crystal	symmetry	case	theory	remark	E_f [eV atom⁻¹]
rhombohedral magnesium molybdenum oxide Mg₃MoO₆	R3, No. 146	-	r2SCAN	-	-2.70
trigonal intermetallic Nb₃Mn₅Co₃Zn	P3m1, No. 156	-	PBEsol	-	-0.18
monoclinic intermetallic Ti₅In₂	C2/m, No. 12	-	rMS-RPBEl	doubtful: it includes the strain energy of another functional's geometry	-0.17
Hf2Co7	C2/m	-	r2SCAN+rVV10	doubtful: it includes the strain energy of another functional's geometry	-0.20
triclinic barium strontium calcium sulfide Ba₂SrCaS₄	P-1, No. 2	-	PBEsol	-	-2.12
Hf3Nb3Pt2	Pmm2	-	r2SCAN	-	-0.55
tetragonal zirconium cobalt nickel silicide Zr₂Co₃NiSi₄	P-4m2, No. 115	-	vdW-DF-cx	doubtful: it includes the strain energy of another functional's geometry	-0.83
rhombohedral lithium gold hydride LiAuH₂	R-3m, No. 166	-	SevenNet-0 (machine-learned potential)	-	-0.18
TaFeB2	Pnma	-	r2SCAN	-	-0.49
trigonal In₂P₂SnO₈	P-3, No. 147	-	rev-vdW-DF2	-	-1.91
Mn2Ga2Si	P-3m1	spins ferromagnetic	r2SCAN	doubtful: it includes the strain energy of another functional's geometry	-0.14
tetragonal intermetallic AgCu₃Au₃	I4mm, No. 107	-	MS1	doubtful: it includes the strain energy of another functional's geometry	-0.02